Calculated properties

Within LDA, orthorhombic CdMnTe₂ in Pmn2₁ (remark: not the ground state) is found to have a formation energy of -0.12 eV/atom.
rhombohedral MgCoMn₃O₈ in R-3m was studied in PBE+U, where its formation energy equals -1.96 eV/atom.
Within PBE+D3(BJ), trigonal ordered In₀.₂₅Ga₀.₇₅Se in P3m1 (-2% biaxial strain in the (0001) plane) is found to have a hole mass (harmonic mean over directions) of 0.248 m_e, an energy relative to the unstrained cell of 6.964 meV/atom and a mean in-plane stress, positive in tension of -2.185 GPa.
monoclinic HfSn₃O₈ in P2/m (+2.4% biaxial strain in the (001) plane) was studied in PBEsol, where its hole mass (harmonic mean over directions) equals 1.734 m_e, its energy relative to the unstrained cell equals 11.37 meV/atom and its mean in-plane stress, positive in tension equals 6.274 GPa.
orthorhombic MgZn₂HgSe₄ in Pmm2 (+0.5% biaxial strain in the (001) plane) was studied in MACE-MPA-0 (machine-learned potential), where its energy relative to the unstrained cell equals 0.201 meV/atom and its mean in-plane stress, positive in tension equals 0.244 GPa.
Within PBE+U, monoclinic Li₂Hf₂MnF₁₄ in C2/m is found to have a lattice constant a of 8.742 Å, a lattice constant b of 6.783 Å, a lattice constant c of 8.703 Å and a β of the conventional cell of 91.10 °.
Within PBE, γ′-Fe₄C (spins ferromagnetic) is found to have a formation energy of 0.12 eV/atom.
rhombohedral GaAlO₃ in R-3 was studied in LDA, where its volume equals 9.0 Å³/atom.
Hf2Zr2C3As in R-3m was studied in PBE, where its calculated band gap equals 0.00 eV.
tetragonal SrC2 in I4/mmm was studied in PBEsol, where its lowest optical phonon at the zone centre (negative if imaginary) equals 194.6 cm⁻¹ and its mean electronic relative permittivity equals 3.724.
Al2B4N5P in Cm was studied in r²SCAN+rVV10, where its shortest distance from Al to its first shell of neighbours equals 1.743 Å and its longest distance from Al to its first shell of neighbours equals 1.849 Å.
Within MS2, FeCo2Ni in P4/mmm is found to have a net magnetic moment of 1.64 μB/atom.
Within r²SCAN, calomel (HgCl) (-1% biaxial strain in the (100) plane) (remark: doubtful) is found to have a hole mass (harmonic mean over directions) of 1.151 m_e.
Within PET-OMAD-S (machine-learned potential), trigonal ordered Cd₀.₅Hg₀.₅Te in P3m1 (-2% uniaxial strain along [11-20]) is found to have an energy relative to the unstrained cell of 1.502 meV/atom and a uniaxial stress, positive in tension of -0.712 GPa.
tetragonal BaCaHf₂O₆ in P4/mmm was studied in HSE06, where its calculated smallest direct gap equals 5.260 eV.
Within PBEsol, orthorhombic Ta₂Mo₂Co₁₁Ni in Amm2 (-1.5% biaxial strain in the (001) plane) is found to have a longest distance from Ta to its first shell of neighbours of 2.549 Å and a strain normal to the (001) plane of 1.212 %.